bare RuAl(110), surface Ru atom (bonded to 6 Al and 4 Ru, and to 2 C of the adsorbate; 0.2 Å above the adsorbate-free surface's top heavy atom; one of 2 alike) beside intact adsorbed (benzene)(1,3-cyclohexadiene)ruthenium, coverage 1.00 per nm² | r²SCAN ΔSCF on r²SCAN+rVV10 geometries (remark: its lab check passed, but had no case like this; partly dissociated, with a bond stretched by over 18%; at best metastable, as a reacted form is lower) | Ru 3d5/2 core-level shift with respect to the substrate line: 0.49 eV | initial-state Ru 3d5/2 chemical shift referenced to the substrate signal: 0.46 eV | final-state term of ΔE_B(Ru 3d5/2) relative to the substrate peak: 0.03 eV